* Y/Nb co-doped orthorhombic Pbcn HfO₂ with 12.5% Y and 12.5% Nb on the cation sites, zero external stress, random alloy modelled by one Hf₂₄Y₄Nb₄O₆₄ SQS: r2SCAN+rVV10 volume per cation site 36.70 Å³
* polar orthorhombic (Pca21) Hf0.5Zr0.5O2 with Mg on 3.12% of the cation sites and compensating vacancies on 1.56% of the O sites, (111) film at -2% biaxial strain, one quasi-random Zr16Hf15MgO63 cell: r2SCAN+rVV10 volume per cation site 32.80 Å³, average polar anion displacement relative to the fluorite structure 0.282 Å, mean biaxial stress (tension positive) -7.8 GPa
* vacancy-compensated Y-doped ZrO₂ (monoclinic, P21/c) with 6.25% Y on cation sites and 1.56% vacancies on O sites, lattice-matched to the polar phase's (001) plane under -3% biaxial strain, own minimum-energy orientation, cation disorder from a single Zr₃₀Y₂O₆₃ SQS: r2SCAN+rVV10 volume per cation site 34.25 Å³, mean biaxial stress (tension positive) -13.1 GPa
* polar Pca2₁ phase of Hf₀.₅Zr₀.₅O₂ with 6.25 cat.% Ce, (001) film, -3% biaxial strain, Hf₁₅Zr₁₅Ce₂O₆₄ SQS cell, homogeneous polarization switching via Pbcm with O crossing the cation planes: r2SCAN+rVV10 transition-state cell volume normalised by the number of cation sites 32.59 Å³, calculated energy gap (at the transition state) 2.35 eV
* Al₀.₇₅Sc₀.₂₅N with 12.5% cation-site La doping in the layered-hexagonal (h-BN-type) phase, layers held planar, zero external stress, random alloy modelled by one Al₃₀Sc₁₂La₆N₄₈ SQS: r2SCAN+rVV10 volume per cation site 23.87 Å³, axial ratio c/a 1.225
* Pca21-phase Hf₀.₅Zr₀.₅O₂ with Mo on 12.5% and vacancies on 6.25% of the cation sites, the vacancies compensating the dopant charge, zero external stress, random alloy modelled by one Zr₁₄Hf₁₂Mo₄O₆₄ SQS: r2SCAN+rVV10 volume per cation site 34.29 Å³, average polar anion displacement relative to the fluorite structure 0.183 Å
* layered hexagonal ZnO constrained to remain unbuckled with Mg/(total cations) = 50% and the dopants filling entire cation rows along the c direction, fully relaxed Zn₂₄Mg₂₄O₄₈ supercell: r2SCAN+rVV10 volume per cation site 22.12 Å³, axial ratio c/a 1.234
* Y,Ta-codoped polar orthorhombic ZrO₂ (Pca2₁) with 3.12% Y and 3.12% Ta on the cation sites, 0 GPa, one Zr₃₀YTaO₆₄ quasirandom supercell, spatially uniform +P to −P switching, cross-plane oxygen motion through Pbcm: r2SCAN+rVV10 transition-state cell volume normalised by the number of cation sites 33.11 Å³, calculated energy gap (at the transition state) 4.25 eV
* layered hexagonal (held flat) GaN with Lu on 8.33% of the cation sites, clamped to the wurtzite phase's (0001) plane at 0% biaxial strain, one quasi-random Ga44Lu4N48 cell: r2SCAN+rVV10 volume per cation site 22.77 Å³, axial ratio c/a 1.574, mean biaxial stress (tension positive) -18.0 GPa
* polar orthorhombic (Pca21) HfO2 with Er on 6.25% of the cation sites and compensating vacancies on 1.56% of the O sites, (111) film at 0% biaxial strain, one quasi-random Hf30Er2O63 cell: r2SCAN+rVV10 volume per cation site 33.47 Å³, average polar anion displacement relative to the fluorite structure 0.273 Å, mean biaxial stress (tension positive) 0.2 GPa
* charge-compensated wurtzite GaN with 4.17% of the cation sites and 4.17% of the N sites vacant, free of stress, Ga₄₆N₄₆ per cell, coherent 180° polarization switching through the hexagonal layered form: r2SCAN+rVV10 transition-state cell volume normalised by the number of cation sites 22.24 Å³, transition-state c/a ratio 1.417, calculated energy gap (at the transition state) 0.76 eV
* wz-Ga₀.₇₅Sc₀.₂₅N with a cation-site In concentration of 4.17%, no applied stress, one quasirandom Ga₃₄Sc₁₂In₂N₄₈ supercell, single-domain homogeneous reversal by way of the h-BN-type structure: r2SCAN+rVV10 transition-state cell volume normalised by the number of cation sites 23.39 Å³, transition-state c/a ratio 1.339, calculated energy gap (at the transition state) 1.93 eV
* P42/nmc-phase Hf₀.₅Zr₀.₅O₂ whose cation sites are 6.25% Ga and whose O sites are 1.56% vacant, the vacancies compensating the dopant, lattice-matched to the polar phase's (111) plane under +3% biaxial strain, own minimum-energy orientation, cation disorder from a single Hf₁₅Zr₁₅Ga₂O₆₃ SQS: r2SCAN+rVV10 (remark: the tetragonal cell is distorted, and is tetragonal only on average) volume per cation site 34.03 Å³, mean biaxial stress (tension positive) 3.8 GPa
* wz-AlN with a cation-site Sc concentration of 12.5%, stress-free, one Al₄₂Sc₆N₄₈ SQS, most favourable unconstrained ferroelectric reversal path identified in a cell of 48 f.u.: r2SCAN+rVV10 transition-state cell volume normalised by the number of cation sites 22.00 Å³, transition-state c/a ratio 1.596, calculated energy gap (at the transition state) 4.07 eV
* polar orthorhombic (Pca21) ZrO2 with In on 12.5% of the cation sites and Ta on 12.5% of the cation sites, stress-free, one quasi-random Zr24In4Ta4O64 cell, uniform polarization reversal with the polar and spacer layers swapping roles: r2SCAN+rVV10 (remark: another path to the same state is lower) transition-state cell volume normalised by the number of cation sites 35.73 Å³, calculated energy gap (at the transition state) 4.48 eV
* P42/nmc-phase HfO₂ whose cation sites are 12.5% Sc and whose O sites are 3.12% vacant, the vacancies compensating the dopant, lattice-matched to the polar phase's (111) plane under 0% biaxial strain, own minimum-energy orientation, cation disorder from a single Hf₂₈Sc₄O₆₂ SQS: r2SCAN+rVV10 (remark: the tetragonal cell is distorted, and is tetragonal only on average) volume per cation site 32.97 Å³, mean biaxial stress (tension positive) 1.3 GPa
* Sr-doped antipolar orthorhombic Pbca ZrO₂ with 3.12% Sr on the cation sites and 1.56% charge-compensating O vacancies on the O sites, lattice-matched to the polar phase's (111) plane under +2% biaxial strain, own minimum-energy orientation, cation disorder from a single Zr₃₁SrO₆₃ SQS: r2SCAN+rVV10 volume per cation site 34.88 Å³, mean biaxial stress (tension positive) 7.2 GPa
* wurtzite AlN with Zn on 8.33% of the cation sites and Zr on 8.33% of the cation sites, stress-free, one quasi-random Al40Zn4Zr4N48 cell, lowest unconstrained path found for polarization reversal in 48 formula units: r2SCAN+rVV10 transition-state cell volume normalised by the number of cation sites 22.04 Å³, transition-state c/a ratio 1.576, calculated energy gap (at the transition state) 2.51 eV
* polar orthorhombic (Pca21) HfO2 with Mn on 3.12% of the cation sites and compensating vacancies on 1.56% of the O sites, stress-free, one quasi-random Hf31MnO63 cell: r2SCAN+rVV10 volume per cation site 33.13 Å³, average polar anion displacement relative to the fluorite structure 0.277 Å, net spin magnetization per simulation cell (FM initial moments) 5 Bohr magnetons
* tetragonal (P42/nmc) ZrO2 with Sn on 25% of the cation sites, stress-free, one quasi-random Zr24Sn8O64 cell: r2SCAN+rVV10 (remark: the tetragonal cell is distorted, and is tetragonal only on average) volume per cation site 34.20 Å³
* wz-ZnO:Li,Al with 16.7% Li and 16.7% Al as percentages of all cation sites, zero external stress, random alloy modelled by one Zn₃₂Li₈Al₈O₄₈ SQS: r2SCAN+rVV10 volume per cation site 22.30 Å³, axial ratio c/a 1.597, mean dimensionless internal parameter, u 0.3814
* zinc blende Zn0.67Mg0.33O with Y on 8.33% of the cation sites and compensating vacancies on 4.17% of the cation sites, stress-free, one quasi-random Zn26Mg16Y4O48 cell: r2SCAN+rVV10 volume per cation site 23.91 Å³
* wurtzite AlN with Zn on 12.5% of the cation sites and Mo on 4.17% of the cation sites, stress-free, one quasi-random Al40Zn6Mo2N48 cell, lowest unconstrained path found for polarization reversal in 48 formula units: r2SCAN+rVV10 transition-state cell volume normalised by the number of cation sites 21.90 Å³, transition-state c/a ratio 1.622, calculated energy gap (at the transition state) 0.70 eV
* wz-GaN with a cation-site Y concentration of 16.7%, uniform switching path through layered-hexagonal, (0001) film, ε_biax = -3%, one quasirandom Ga₄₀Y₈N₄₈ cell: r2SCAN+rVV10 transition-state cell volume normalised by the number of cation sites 25.31 Å³, transition-state c/a ratio 1.808, calculated energy gap (at the transition state) 1.66 eV